Simulation summary

| compound | symmetry | method | lattice constant a [Å] | lattice constant c [Å] | density [g/cm³] | mean distance to the nearest neighbour [Å] | shortest distance between two atoms [Å] |
|---|---|---|---|---|---|---|---|
| Ca2Sn2AsP | P4mm | r²SCAN | 4.218 | 8.912 | 4.434 | 2.652 | 2.473 |